Zr₂Fe₂Al in Immm, -3% uniaxial deformation along [100] / r2SCAN / mean density of states in a window of roughly ±0.2 eV centred on E_F: 0.676 states/eV per atom / strain energy: 5.772 meV per atom / σ_uniaxial (tensile > 0): -3.773 GPa
ScIn₂Al in P4/mmm / HSE06 / bulk modulus: 72 GPa
S in P3₂21, +0.75% uniaxial deformation along [0001] / PET-OMat-S+D3(BJ) (machine-learned potential) / frequency of the lowest Γ-point optical mode (negative values denote imaginary frequencies): 35.96 cm-1
W₃NbSi₈ in P4/mmm / PBEsol / volume per atom: 13.6 Å³/atom